Computed values

- 4H-SiC (P6₃mc), Ge–B complex (GeSi–BSi), 4H polytype, charge 0, spin 1/2, on the hexagonal site of Si and the hexagonal site of Si, about C1 symmetry, nucleus: C with 4 Si at 1.89 to 1.90 Å, 2.96 Å from the atom with the most spin: DD-PBE0 on HSE06 geometries ¹³C isotropic hyperfine parameter a_iso 11.4 MHz, ¹³C anisotropic hyperfine parameter b (A∥ = a + 2b) 6.46 MHz, net spin within the atom's Voronoi cell 0.057 electrons
- diamond (C), substitutional Zn atom (ZnC), charge 0, spin 1, about C2v symmetry, nucleus: C with 4 C at 1.54 to 1.55 Å, 2.53 Å from the atom with the most spin, mean of 2 alike: r2SCAN on HSE06 geometries (remark: in a test radical the isotropic part was over 25% off the all-electron value) ¹³C isotropic hyperfine parameter a_iso 3.67 MHz, ¹³C anisotropic hyperfine parameter b (A∥ = a + 2b) -0.53 MHz